Computed values

Task: estimate the HSE06 ΔSCF on r2SCAN+rVV10 geometries result for a C atom (in C4H10AlO4; bonded to 3 H and C; one of 2 alike) of the adsorbed product of the step O-AlMe(OiPr)* + O3 → O-AlMe(OCMe2-OOOH)* (earlier: AlMe2(OiPr) monomer binds at O-H and loses Me as CH4) on hydroxylated α-Al2O3(0001) slab carrying 15.3 bridging OH groups per square nanometer of surface (surface concentration Γ = 0.73 nm⁻²) (remark: not checked against measurements; the product may have lower forms).
Answer: C 1s binding energy shift relative to C bonded to 3 H and C in gas-phase AlMe2(OiPr) -1.27 eV

Q: What does PBEsol ΔSCF on r2SCAN+rVV10 geometries give for a C atom (bonded to 3 H and Si; C-Si 1.86 Å) of intact adsorbed SiMe3Cl on clean (10-10) surface of β-Si3N4 (surface concentration Γ = 0.76 nm⁻²) (remark: not checked against measurements; at best metastable, as a reacted form is lower)?
A: The C 1s CLS (ref.: C bonded to 3 H and 1 Si in gas-phase TMSCl) is 0.82 eV.

Q: What does r2SCAN ΔSCF on r2SCAN+rVV10 geometries give for a C atom (in a molecule with no bond to the surface; bonded to 3 H and C; one of 2 alike) of intact adsorbed Ru(EtCp)2 on amorphous HfO2 with 6.7 OH per nm² (coverage 0.84 per nm²) (remark: not checked against measurements; one small patch, and a learned potential made the glass)?
A: The core-level C 1s binding-energy shift (relative to C bonded to 3 H and C in gaseous Ru(EtCp)2) is -1.12 eV, the initial-state part of the C 1s shift (relative to C bonded to 3 H and C in gaseous Ru(EtCp)2) is -0.14 eV and the final-state (screening) part of the C 1s shift (relative to C bonded to 3 H and C in gaseous Ru(EtCp)2) is -0.98 eV.

Q: What does r2SCAN ΔSCF on r2SCAN+rVV10 geometries give for a C atom (bonded to H and 2 N; C-N 1.31 to 1.36 Å) of intact adsorbed 1,2,4-triazole on amorphous SiO2 surface at a coverage of 4.1 F atoms per nm² (surface concentration Γ = 0.69 nm⁻²) (remark: not checked against measurements; one small patch, and a learned potential made the glass; the surface is metastable, as it has a lower form)?
A: The core-level C 1s binding-energy shift (relative to C bonded to H and 2 N in gaseous triazole, 1.32 and 1.36 Å from its heavy neighbours) is 1.05 eV, the initial-state part of the C 1s shift (relative to C bonded to H and 2 N in gaseous triazole, 1.32 and 1.36 Å from its heavy neighbours) is 1.84 eV and the final-state (screening) part of the C 1s shift (relative to C bonded to H and 2 N in gaseous triazole, 1.32 and 1.36 Å from its heavy neighbours) is -0.79 eV.